First-principles data

formula	symmetry	system	theory	remark	result
Zn2Cu2Sr3As4	P-3m1	+1.2% (0001) biaxial strain	GGA-PBEsol	-	density of states within about 0.4 eV of the Fermi energy 0.072 states/eV per atom; energy difference ΔE with respect to the unstrained lattice 2.792 meV per atom; mean in-plane stress (negative in compression) 1.780 GPa
AgCo7Ta4	R-3m	-	HSEsol	-	density of states within about 0.4 eV of the Fermi energy 0.543 states/eV per atom; electron spin polarization in an energy window around EF 14.14 %; max. atomic spin moment ms 2.101 μ_B
LaAu7O12	Im-3	-	GGA-PBEsol	-	density of states within about 0.4 eV of the Fermi energy 0.303 states/eV per atom
MnAg3Se4	I-42m	spins alternating (001) planes	r²SCAN	-	density of states within about 0.4 eV of the Fermi energy 0.462 states/eV per atom; max. atomic spin moment ms 3.031 μ_B
Co2SrGeP	Fmm2	ordered, space group I4mm	r²SCAN	-	density of states within about 0.4 eV of the Fermi energy 0.547 states/eV per atom
PdSn3	Cmce	-1% biaxial strain in the (001) plane	GGA-PBEsol	-	density of states within about 0.4 eV of the Fermi energy 0.363 states/eV per atom; energy difference ΔE with respect to the unstrained lattice 2.100 meV per atom; mean in-plane stress (negative in compression) -1.355 GPa
AlNiCeSi3	Cmcm	-	MS1	-	density of states within about 0.4 eV of the Fermi energy 0.717 states/eV per atom
Mn2Co2PdPt5Ni6	Fmm2	-	GGA-PBEsol	-	density of states within about 0.4 eV of the Fermi energy 1.142 states/eV per atom; electron spin polarization in an energy window around EF -40.47 %; max. atomic spin moment ms 3.510 μ_B
GaTi3N2	P63/mmc	pressure: 5 GPa	r²SCAN	-	density of states within about 0.4 eV of the Fermi energy 0.457 states/eV per atom
Ni12Pt3Fe	P4/mmm	using the FeCo3Ni12 cell parameters	v2-sregTM	-	density of states within about 0.4 eV of the Fermi energy 1.093 states/eV per atom; electron spin polarization in an energy window around EF -50.55 %; max. atomic spin moment ms 2.795 μ_B
Si5Se6	C2/m	-	r²SCAN	-	density of states within about 0.4 eV of the Fermi energy 0.325 states/eV per atom
Au8Fe2Nb	C2/m	-	GGA-PBEsol	-	density of states within about 0.4 eV of the Fermi energy 0.608 states/eV per atom; electron spin polarization in an energy window around EF -31.65 %; max. atomic spin moment ms 2.937 μ_B
ordered TiS0.5Se1.5	Pmm2	using the V2SSe3 cell parameters	rVV10	doubtful: the average over energy may be far from the value at the Fermi level itself, and can even change the other way	density of states within about 0.4 eV of the Fermi energy 0.465 states/eV per atom
ZnNiPt2	I4/mmm	non-spin-polarized	AM05	-	density of states within about 0.4 eV of the Fermi energy 1.217 states/eV per atom
Ni8IrCoNb2	P-4m2	ε_[100] = +0.8%, uniaxial	GGA-PBEsol	-	density of states within about 0.4 eV of the Fermi energy 1.095 states/eV per atom; electron spin polarization in an energy window around EF -27.46 %; max. atomic spin moment ms 1.452 μ_B; energy difference ΔE with respect to the unstrained lattice 0.681 meV per atom; σ_uniaxial (tensile > 0) 2.516 GPa
ZnCuRhY3Mg3	P-6	-	GAM	-	density of states within about 0.4 eV of the Fermi energy 0.741 states/eV per atom
HfCo2Ga	P42/mmc	-	GGA-PBEsol	-	density of states within about 0.4 eV of the Fermi energy 0.707 states/eV per atom; electron spin polarization in an energy window around EF 4.30 %; max. atomic spin moment ms 0.414 μ_B; magnetocrystalline anisotropy energy (positive for an easy axis) 0.036 meV per atom; MAE per unit volume (positive for easy-axis anisotropy) 0.441 MJ/m³; orbital magnetic moment of the most magnetic element 0.017 μ_B
Al2AuAg7Sb	Cm	-	r²SCAN	-	density of states within about 0.4 eV of the Fermi energy 0.278 states/eV per atom
Al6Ag3Ni2Co	Pm	-	HSE06	-	density of states within about 0.4 eV of the Fermi energy 0.209 states/eV per atom; electron spin polarization in an energy window around EF -9.85 %; max. atomic spin moment ms 1.396 μ_B
SnTiS2Se2	P-3m1	using the TiPtS2Se2 cell parameters	r2SCAN+D3(BJ)	-	density of states within about 0.4 eV of the Fermi energy 0.210 states/eV per atom
CoAgAu5	R3m	spins ferromagnetic	GGA-PBEsol	-	density of states within about 0.4 eV of the Fermi energy 0.583 states/eV per atom; electron spin polarization in an energy window around EF -51.31 %; max. atomic spin moment ms 1.834 μ_B
Ni3CuIr4	Amm2	-	r²SCAN	-	density of states within about 0.4 eV of the Fermi energy 1.235 states/eV per atom; energy per atom referenced to the Fmm2 atomic arrangement -1.078 meV per atom
V2TaHfO8	C2/m	-	r²SCAN	-	density of states within about 0.4 eV of the Fermi energy 0.296 states/eV per atom; electron spin polarization in an energy window around EF 100 %; max. atomic spin moment ms 1.477 μ_B
Pt2NbSnSe8	P2/m	-	r²SCAN	-	density of states within about 0.4 eV of the Fermi energy 0.266 states/eV per atom